DFT results

* amorphous In-Ga oxide (In:Ga = 1:5), O atom (bonded to 1 In and 2 Ga at 1.86 to 2.08 Å), defect-free, quenched sample 4: HSE06 on r2SCAN geometries (remark: such values missed their lab check; a learned potential made the glass) ¹⁷O quadrupolar coupling constant C_Q 5.45 MHz
* amorphous indium zinc oxide with an atomic In:Zn ratio of 5:1, O atom (bonded to 3 In; 3.48 Å from the defect) at interstitial H (charge +1; as a hydroxyl; nearest metals In at 2.5 Å, In at 2.6 Å, In at 2.7 Å, In at 2.8 Å and Zn at 2.9 Å): LAK on r2SCAN geometries (remark: such values missed their lab check; a learned potential made the glass) ¹⁷O quadrupolar coupling constant C_Q 4.79 MHz
* amorphous indium gallium oxide with an atomic In:Ga ratio of 1:2, O atom (bonded to 1 In and 2 Ga; to 2 In and 2 Ga without the defect; 3.73 Å from the defect) at an O vacancy (charge +2; the missing O was bonded to 3 In and 1 Ga; nearest metals In at 2.3 Å, In at 2.3 Å, Ga at 2.5 Å, In at 2.9 Å and Ga at 3.6 Å): r²SCAN (remark: such values missed their lab check; a learned potential made the glass; includes a lasting rearrangement of the glass) ¹⁷O quadrupolar coupling constant C_Q 5.84 MHz, EFG asymmetry parameter η 0.21
* amorphous Ga-Zn oxide (Ga:Zn = 1:1), O atom (bonded to 2 Ga and 2 Zn; 2.59 Å from the defect) at an O vacancy (charge +2; the missing O was bonded to 2 Ga and 1 Zn; nearest metals Ga at 1.8 Å, Zn at 2.5 Å, Ga at 2.6 Å, Ga at 2.7 Å and Ga at 3.4 Å): HSE06 on r2SCAN geometries (remark: such values missed their lab check; a learned potential made the glass; includes a lasting rearrangement of the glass) ¹⁷O quadrupolar coupling constant C_Q -4.31 MHz